Calculated properties

Within r2SCAN+rVV10, the band of the rock of CH3 bonded to C (mixed with the rock of CH3 bonded to N; the 2nd highest in wavenumber of 4 such; 4 modes per cell) at the reacting site after the step O-H* + Hf(NEtMe)4 → O-Hf(NEtMe)3* + HNEtMe on a-SiO$_2$ surface at a coverage of 4.1 OH/nm² (lateral cell size 1.5 nm²) (remark: not checked against measurements; one small patch, and a learned potential made the glass; the product may have lower forms) is found to have an I$_{IR}$ per cell (E ⊥ surface) of 61 km/mol. Within GGA-PBEsol, the band of the symmetric C-H stretch of CH3 bonded to C (one mode per cell) at the reacting site after the step Si-H* + Si(nPr)Cl3 → Si-Si(nPr)Cl2* + HCl on Si(100)-(2×1), with one H on each dimer atom (1.2 nm² cell) (remark: not checked against measurements; the product may have lower forms; rough, from few k-points) is found to have an infrared intensity per cell, sum of the two in-plane polarizations of 21 km/mol.